anisotropic Eliashberg theory in r²SCAN gives Pr2Pd4P3 (space group I-4m2) an anisotropic Eliashberg Tc (r2SCAN, with any spin-orbit correction) of 0.0 K. anisotropic Eliashberg theory in r²SCAN gives Sc8N5 (space group R-3m) an anisotropic Eliashberg Tc (r2SCAN, with any spin-orbit correction) of 0.2 K. anisotropic Eliashberg theory in r²SCAN gives Ti8ON3 (space group P2/m) (spin-orbit: if heavy) an anisotropic Eliashberg Tc (r2SCAN, with any spin-orbit correction) of 0.0 K. anisotropic Eliashberg theory in r²SCAN gives fluorite-type CoSi2 (space group Fm-3m) an anisotropic Eliashberg Tc (r2SCAN, with any spin-orbit correction) of 0.5 K. anisotropic Eliashberg theory in r²SCAN predicts that Pd3Se2 (space group R32) has an anisotropic Eliashberg Tc (r2SCAN, with any spin-orbit correction) of 0.0 K. anisotropic Eliashberg theory in r²SCAN predicts that Ca3RhGa3 (space group C2/m) has an anisotropic Eliashberg Tc (r2SCAN, with any spin-orbit correction) of 0.6 K. anisotropic Eliashberg theory in r²SCAN predicts that ZnTi3N2 (space group P63/mmc) has an anisotropic Eliashberg Tc (r2SCAN, with any spin-orbit correction) of 1.4 K. anisotropic Eliashberg theory in r²SCAN predicts that Ca2ZrN2 (space group P-3m1) has an anisotropic Eliashberg Tc (r2SCAN, with any spin-orbit correction) of 0.0 K. anisotropic Eliashberg theory in r²SCAN predicts that NaCl-type ScS has an anisotropic Eliashberg Tc (r2SCAN, with any spin-orbit correction) of 9.2 K. anisotropic Eliashberg theory in r²SCAN gives Zr6CoAs2 (space group P-62m) an anisotropic Eliashberg Tc (r2SCAN, with any spin-orbit correction) of 1.6 K. anisotropic Eliashberg theory in r²SCAN predicts that Sc2InSe (space group P63/mmc) has an anisotropic Eliashberg Tc (r2SCAN, with any spin-orbit correction) of 1.8 K. anisotropic Eliashberg theory in r²SCAN gives LiBa2In7 (space group P-4m2) an anisotropic Eliashberg Tc (r2SCAN, with any spin-orbit correction) of 0.5 K. anisotropic Eliashberg theory in r²SCAN gives CaLa2Ru6P6 (space group Immm) an anisotropic Eliashberg Tc (r2SCAN, with any spin-orbit correction) of 2.3 K. anisotropic Eliashberg theory in r²SCAN predicts that LaAlGe2 (space group P-3m1) has an anisotropic Eliashberg Tc (r2SCAN, with any spin-orbit correction) of 5.0 K. anisotropic Eliashberg theory in r²SCAN gives Ti2SiAs3 (space group P-4m2) an anisotropic Eliashberg Tc (r2SCAN, with any spin-orbit correction) of 1.0 K. anisotropic Eliashberg theory in r²SCAN predicts that CaMg4Cd2 (space group P42/mnm) has an anisotropic Eliashberg Tc (r2SCAN, with any spin-orbit correction) of 0.3 K. anisotropic Eliashberg theory in r²SCAN gives Sc4As3S (space group Cmmm) an anisotropic Eliashberg Tc (r2SCAN, with any spin-orbit correction) of 0.0 K. anisotropic Eliashberg theory in r²SCAN predicts that Sc3Se2S2 (space group C2/m) has an anisotropic Eliashberg Tc (r2SCAN, with any spin-orbit correction) of 0.1 K. anisotropic Eliashberg theory in r²SCAN predicts that Sr3In2Ge (space group Cmcm) has an anisotropic Eliashberg Tc (r2SCAN, with any spin-orbit correction) of 0.0 K. anisotropic Eliashberg theory in r²SCAN gives Sr2Mg2Zn15 (space group R-3m) an anisotropic Eliashberg Tc (r2SCAN, with any spin-orbit correction) of 0.8 K. anisotropic Eliashberg theory in r²SCAN gives Sc6Al2C (space group Fm-3m) an anisotropic Eliashberg Tc (r2SCAN, with any spin-orbit correction) of 0.0 K. anisotropic Eliashberg theory in r²SCAN gives ScTiGe4 (space group Amm2) an anisotropic Eliashberg Tc (r2SCAN, with any spin-orbit correction) of 0.0 K. anisotropic Eliashberg theory in r²SCAN predicts that SrCu3Si2 (space group C2/m) has an anisotropic Eliashberg Tc (r2SCAN, with any spin-orbit correction) of 0.9 K. anisotropic Eliashberg theory in r²SCAN predicts that K2Mg5In3 (space group I4/mmm) has an anisotropic Eliashberg Tc (r2SCAN, with any spin-orbit correction) of 0.0 K.